## TiTaSn, thin (001)-oriented layer, around 7 angstroms thick, outermost tin swapped out for lead
DFT (r2SCAN) results
mean density of states in a window of roughly ±0.2 eV centred on EF: 0.699 states/eV per atom

## (100) Cd2ZnSeTe2 surface (space group Cmc2_1), t_film = 19.8 Å
hybrid DFT (HSE06) results
electron affinity χ: 3.84 eV

## ZrTiSn (space group P4/nmm)
DFT (PBEsol) results
ΔEf: -0.51 eV atom⁻¹

## La3Zn2Al, thin (110)-oriented layer, around 13 angstroms thick, outermost aluminum swapped out for indium
hybrid DFT (HSE06) results
mean density of states in a window of roughly ±0.2 eV centred on EF: 0.564 states/eV per atom

## MoCuAl4 (space group I4/mmm)
BEEF-vdW results
mean density of states in a window of roughly ±0.4 eV centred on EF: 0.181 states/eV per atom

## (11-20) HgSnSe surface (space group P3m1), t_film = 8.3 Å
DFT (PBEsol) results
electron affinity χ: 4.08 eV

## Pt2CuAl (space group P4/mmm), point defect Sn_Al, 1 out of 8
DFT (PBEsol) results
mean density of states in a window of roughly ±0.4 eV centred on EF: 0.216 states/eV per atom

## Hf2B3 (space group Cmcm), point defect Al_B (site 3 of 3), 1 out of 30
DFT (r2SCAN) results
ΔE_sub: 2.44 eV